HSEsol gives the tin-lithium pair (Sn_Ga–Li_Ga) in β-Ga2O3 (most stable geometry for each charge state) (remark: the supercell may bias an open shell's anisotropy; not checked against measurements) a lowest principal value of the elastic dipole (positive if it expands the crystal) (charge +1, Fermi level at the valence band top) of 5.1 eV, a middle principal value of the elastic dipole (positive if it expands the crystal) (charge +1, Fermi level at the valence band top) of 9.8 eV and a highest principal value of the elastic dipole (positive if it expands the crystal) (charge +1, Fermi level at the valence band top) of 13.6 eV.